Formula  Theory  Result
reaction of HfI4 with N2H4 to form Hf(NH2NH)I3 and HI in the gas phase  ωB97X-D3(BJ)  Hf-I distance (reacting bond in the first reactant) 2.64 Å; Hf-I Mayer bond order (reacting bond in the first reactant) 1.26; Hirshfeld charge on the Hf in the first reactant 0.39 e; H-N distance (reacting bond in the second reactant) 1.02 Å; H-N Mayer bond order (reacting bond in the second reactant) 0.99
abstraction reaction HfI4 + CH3 → HfI3 + CH3I in the gas phase  ωB97X-D3(BJ)  Hf-I distance (reacting bond in the first reactant) 2.64 Å; Hf-I Mayer bond order (reacting bond in the first reactant) 1.26; Hirshfeld charge on the Hf in the first reactant 0.39 e